When B interstitial migration in Mo3Al (space group Pm-3n) is calculated with r²SCAN + harmonic transition-state theory (remark: not checked against measurements; most of the impurity would be trapped at vacancies, so a measured diffusivity would be lower), the log10 of the diffusivity in m²/s (100 °C) is -14.5, the log10 of the diffusivity in m²/s (400 °C) is -11.0, the log10 of the diffusivity in m²/s (800 °C) is -9.4, the activation energy of diffusion (Arrhenius slope at 400 °C) is 0.57 eV and the log10 of the diffusion prefactor D0 in m²/s (400 °C) is -6.8.